- initially bare Mo(110), then modified (added F: 4.8 per nm²), recoil ejection of MoF2 from the surface, kick along the outward normal to the group MoF2 as a whole with ligands that it shared with its neighbours, which has 10 Mo-Mo and 4 F-Mo bonds to the surface and whose Mo lies 1.37 Å below the highest atom, 0.84 nm² cell at 0 K, one trajectory after a recoil of 10.04 eV: r²SCAN molecular dynamics maximum restoring force on MoF2 5.37 eV/Å, vertical displacement of MoF2 at maximum force 0.790 Å, MoF2 desorption angle, measured from the normal as it comes clear 9 deg, in-plane translational energy of MoF2 on leaving the surface 0.02 eV, rotational and vibrational kinetic energy of MoF2 on leaving the surface 0.45 eV, total kinetic energy of the slab atoms at the moment the MoF2 comes clear 0.74 eV
- MgO (space group Fm-3m, cubic), O primary knock-on atom (PKA), E_PKA = 42.8 eV, single run, coordination 6 Mg, 184-atom box, 0 K, recoil angle ≈3° to [211] and 33° to a PKA-to-neighbor bond vector, impact parameter b = 1.1 Å for Mg 1.8 Å ahead: HSE06 on r²SCAN geometries (remark: not checked against measurements) maximum potential energy along the trajectory relative to the perfect crystal 32.30 eV
- bare Ta(110) substrate, ordered monolayer of the phosphonic acid C12H24F3O3P (R-PO(OH)2 → RPO3H* + ½ H2, R = 12,12,12-trifluorododecyl), 1-molecule cell, 4.35 molecules/nm²: rev-vdW-DF2 (remark: this kind of calculation missed its lab check; such changes were mostly too negative) overlayer-induced change in work function ΔW -0.71 eV
- 4H-SiC (space group P63mc), P on C's site next to interstitial C, on the quasi-cubic site of C, net spin 0 μB at charge +3 and 1 μB at charge +2, in a metastable form at charge +3: HSE06 (remark: it has rearranged away from the named sites; the pair isn't bound at some charges; such values missed their lab check) Franck–Condon energy EFC in final charge state +3, from the ground-state geometry of initial charge state +2 0.70 eV, Franck–Condon energy EFC in final charge state +2, from the ground-state geometry of initial charge state +3 0.80 eV
- amorphous Mo54Si36N10, melt-quenched: r²SCAN on PBEsol geometries (remark: a learned potential made the glass) N(EF) 0.54 states/(eV atom)
- monoclinic ZrO2, Zr-site Mg adjacent to Zr-site Ta, charge -2, spin 1/2, about C1 symmetry, nucleus: Zr with 7 O at 1.98 to 2.37 Å, 3.87 Å from the atom with the most spin: r²SCAN on HSE06 geometries (remark: hardly checked against measurements for such a metal; the isotropic part is numerically unsure by about 3 MHz; the isotropic part lacks core polarization; in a test radical the isotropic part was over 25% off the all-electron value) ⁹¹Zr isotropic hyperfine coupling constant 5.84 MHz
- Al on Mo's site beside a vacancy of S in free-standing monolayer 2H-MoS2: HSE06 (remark: may be a broken-symmetry spin state; such sites, shapes and spins missed their lab check) overall spin moment when the charge is +1 0.0 μ_B
- adsorbate-free rutile SnO2(110), etch step PF3(g) → F (on 1 Sn) + PF2 (on 1 O and 1 Sn) (PF3 breaking its P-F bond), supercell cross-section 1.29 nm²: transition-state theory on RPBE//r²SCAN+rVV10 (remark: not checked against measurements; sensitive to the slab's thickness) log10(r/s⁻¹) for barrier crossing per vacant site from the gas at 1 Torr and 250 °C -4.0, log10(r/s⁻¹) for barrier crossing per vacant site from the gas at 1 Torr and 600 °C -1.8
- elementary step MoCl5(ads) + SiI3(ads) → MoCl4(ads) + SiClI3(ads) on Si-terminated hexagonal MoSi2(10-11): r²SCAN+rVV10//rev-vdW-DF2 (remark: the same calculation in rev-vdW-DF2 missed its lab check; the surface itself rearranges; an adsorbate has partly split; the path may rise further; a much lower path may exist; only an estimate, as no saddle converged) ETS − EIS, with the reactants adsorbed separately as the initial state 2.06 eV
- fluorine-on-oxygen substitutional defect in amorphous indium-gallium-zinc oxide (In:Ga:Zn molar ratio of 1:1:4), O site, originally CN = 4 with r(Ga–O) = 1.84, 1.88 Å and r(Zn–O) = 2.02, 2.25 Å: DD-PBE0 (remark: a learned potential made the glass; not checked against measurements; one site in one model; includes a lasting rearrangement of the glass) Fermi level, counted upwards from the conduction band minimum, at which the ion takes two electrons and parts into a neutral O vacancy and a distant ion (charge +1) 0.26 eV
- hydroxylated m-HfO2(-111) with 2.3 terminal OH, 2.3 bridging OH and 2.3 H2O per nm², C atom (in C4F5; bonded to 2 C and F; C-C 1.35 to 1.43 Å, C-F 1.37 Å) of reacted hexafluorobutadiene (split into F (on Hf) and C4F5 (on O)), adsorbate coverage of 0.76 per nm²: r²SCAN ΔSCF on r²SCAN+rVV10 geometries (remark: not checked against measurements; other products may be lower) shift in C 1s binding energy relative to the C with 2 C and F neighbours in gaseous C4F6 -2.76 eV, initial-state part of the C 1s shift (relative to C bonded to 2 C and F in gaseous C4F6) -1.34 eV, final-state (screening) part of the C 1s shift (relative to C bonded to 2 C and F in gaseous C4F6) -1.42 eV
- reaction Cu(P(CH3)3)(Cp)* → Cu(Cp)* + P(CH3)3* on Al/Cu-terminated η2-CuAl(001) (axes b < c < a): RPBE//rev-vdW-DF2 (remark: this method puts whole depositions too far uphill) surface reaction energy ΔE, each adsorbate in its own cell -0.73 eV